Computed values

Within r²SCAN, anti-post-perovskite V3PN is found to have a total magnetic moment per atom of 0.00 μB per atom.